Simulation summary

At the DFT-PBEsol level, hexagonal tantalum heminitride [P-31m, trigonal] shows a V/N of 13.1 Å^3/atom.
According to DFT-PBE, monoclinic Pt2GeSi [P2_1/m, monoclinic] (on the lattice of Ni2GeSi) has a near-Fermi-level density of states (DOS, window half-width ≈ 0.2 eV) of 0.214 states/eV per atom.
According to DFT-PBE, tetragonal ScMn5Sn2C2 [I4/mmm, tetragonal] (+0.75% biaxial strain in the (110) plane) has a V/N of 14.3 Å^3/atom.
According to LAK, rhombohedral MgAl2O4 (magnesium aluminum oxide) [R3m, rhombohedral] (-1.5% biaxial strain in the (0001) plane, other dimensions held) has a theoretical minimum direct band gap of 5.903 eV.
At the MACE-MPA-0+D3(BJ) (machine-learned potential) level, monoclinic MgGe3O7 [C2, monoclinic] (remark: without LO-TO splitting) shows a maximum zone-center phonon frequency (no LO-TO splitting) of 857 cm^-1.
At the DFT-PBE level, orthorhombic Sn2GeSi [Pmm2, orthorhombic] shows a VRH shear modulus G of 30.68 GPa and a Young's modulus E in the Hill approximation of 76.39 GPa.
According to MACE-MPA-0 (machine-learned potential), tetragonal BaSrHfSnO6 [P4_2/mmc, tetragonal] has a bulk modulus B0 of 145 GPa.
At the MACE-MPA-0+D3(BJ) (machine-learned potential) level, trigonal ZrSe2 (zirconium(IV) selenide) [P-3m1, trigonal] (+1% uniaxial strain along [1-100]) (remark: without LO-TO splitting) shows a maximum zone-center phonon frequency (no LO-TO splitting) of 226 cm^-1.
At the hybrid DFT (HSE06) level, monoclinic MnZnSe2 [Cm, monoclinic] shows a maximum site-projected spin moment of 4.398 μB.
According to GW (G0W0 from PBE), trigonal Hf4S7Se [P3m1, trigonal] has a theoretical Eg of 1.50 eV.
According to DFT (r2SCAN), monoclinic CsLuC2O6 [C2/c, monoclinic] has a V/N of 15.2 Å^3/atom.
According to GFN1-xTB (tight binding), monoclinic Ge9Si7 [Pm, monoclinic] (+1.2% biaxial strain in the (100) plane) has a V/N of 23.6 Å^3/atom.
According to LAK, monoclinic Cd4SeTe3 [Cm, monoclinic] (Cm order with 46% unlike pairs) has a theoretical Eg of 1.35 eV.
At the DFT (LDA) level, In4Se3S [Cm] shows a ΔEf of -0.53 eV per atom.
At the PET-OMat-S (machine-learned potential) level, monoclinic TaW2Mo2 [C2/m, monoclinic] (+1.6% biaxial strain in the (001) plane) shows a strain energy of 9.576 meV atom⁻¹ and an average in-plane stress (σxx + σyy)/2 (tensile > 0) of 5.906 GPa.
According to PBE+D3(BJ), tetragonal CuSe3 [P4/mmm, tetragonal] has a V/N of 20.9 Å^3/atom.